{"formula": "NbWS4", "sg": "Amm2, orthorhombic", "xc": "r²SCAN+rVV10", "mean density of states in a window of roughly ±0.2 eV centred on E_F [states/eV per atom]": 0.427}
{"formula": "Ag2SiO3 (silver metasilicate)", "sg": "P21/c, monoclinic", "xc": "DFT (r2SCAN)", "calculated electronic band gap [eV]": 0.8}
{"formula": "AgBiSe", "sg": "Pnma", "xc": "optB86b-vdW", "remark": "doubtful: it includes the strain energy of another functional's geometry", "ΔE_f [eV per atom]": 0.0}
{"formula": "Nb3CuAu2Zn6", "sg": "Cmmm", "case": "-3.6% uniaxial strain along [010], other dimensions held", "xc": "DFT-PBEsol", "remark": "without LO-TO splitting", "highest optical phonon frequency at Γ [cm-1]": 254}